DFT results

Formula & Space group & Case & Theory & Remark & Result \\
\hline
Ag2SeTe2 & No. 12 & - & AM05 & - & density of states within about 0.2 eV of the Fermi level 0.552 states/eV per atom \\
GeMo2 & No. 129 & cell parameters taken from Ti2Ge & LDA & - & density of states within about 0.2 eV of the Fermi level 0.784 states/eV per atom \\
Mo3Ta2 & No. 139 & - & r²SCAN & - & density of states within about 0.2 eV of the Fermi level 0.524 states/eV per atom; Drude plasma energy (mean over directions) 7.137 eV; Drude plasma energy (in the basal plane) 7.388 eV; Drude plasma energy (along c) 6.609 eV; resistivity times mean free path, ρλ (mean over directions) 7.804 10⁻¹⁶ Ω m²; resistivity times mean free path, ρλ (in the basal plane) 7.274 10⁻¹⁶ Ω m² \\
D022 VAl3 & I4/mmm & +0.8% uniaxial strain along [100] & TM & - & density of states within about 0.2 eV of the Fermi level 0.235 states/eV per atom; mean Fermi velocity 1.997 10⁵ m/s; energy relative to the unstrained cell 0.559 meV/atom; uniaxial stress, positive in tension 1.532 GPa \\
CGaSc2Y & No. 123 & - & r²SCAN & - & density of states within about 0.2 eV of the Fermi level 0.152 states/eV per atom \\
SiTa2 & No. 164 & (10-10) in-plane biaxial strain of -2% & r²SCAN+rVV10 & - & density of states within about 0.2 eV of the Fermi level 0.365 states/eV per atom; mean Fermi velocity 5.220 10⁵ m/s; energy relative to the unstrained cell 6.676 meV/atom; mean in-plane stress, positive in tension -3.199 GPa \\
PdInSb & P3m1 & - & OFR2 & - & density of states within about 0.2 eV of the Fermi level 0.433 states/eV per atom; mean Fermi velocity 9.213 10⁵ m/s \\
COZr2 & No. 166 & under 2 GPa pressure & PBEsol & - & density of states within about 0.2 eV of the Fermi level 0.295 states/eV per atom; mean Fermi velocity 6.775 10⁵ m/s; Drude plasma energy (mean over directions) 6.069 eV; Drude plasma energy (in the basal plane) 6.864 eV; Drude plasma energy (along c) 4.034 eV; resistivity times mean free path, ρλ (mean over directions) 11.33 10⁻¹⁶ Ω m² \\
AlB2-type ScB2 & P6/mmm & -1.5% uniaxial strain along [0001] & OFR2 & - & density of states within about 0.2 eV of the Fermi level 0.289 states/eV per atom; mean Fermi velocity 6.122 10⁵ m/s; energy relative to the unstrained cell 2.821 meV/atom; uniaxial stress, positive in tension -5.731 GPa \\
MnZnSi & P4/nmm & - & optB88-vdW & not the ground state & density of states within about 0.2 eV of the Fermi level 0.510 states/eV per atom; spin polarisation near the Fermi level -3.60 %; largest spin moment on one atom 1.804 μB \\
HfMoS3Te & No. 156 & - & LDA (VWN) & - & density of states within about 0.2 eV of the Fermi level 0.602 states/eV per atom \\
CdMg3 & No. 225 & - & PBEsol & - & density of states within about 0.2 eV of the Fermi level 0.387 states/eV per atom; mean Fermi velocity 11.27 10⁵ m/s \\